[DFT-HSE06] double perovskite CoO6Pb2Te (C2/m, No. 12), Ni-for-Co substitution (NiCo), 1 out of 4: calculated largest energy gap near the Fermi level = 3.028 eV, calculated energy separation between the highest filled and lowest empty states = 3.028 eV, total magnetization of the cell = 11 μ_B, maximum local spin moment = 2.701 μ_B
[vdW-DF-C09] Hf5SnSb2 (I4/mcm), (101) surface, 5.0 Å film: work function φ = 4.13 eV
[DFT-HSE06] SC16 AsGa (Pa-3, No. 205), Se-for-As substitution (SeAs), 1 out of 16 (remark: doubtful: it includes the strain energy of another functional's geometry): substitution energy E_sub = 0.22 eV
[HSEsol] InAl3N2P2 (P3m1), (11-20) surface, 3.5 Å film: calculated smallest valence-to-conduction band gap at the same k-point = 2.590 eV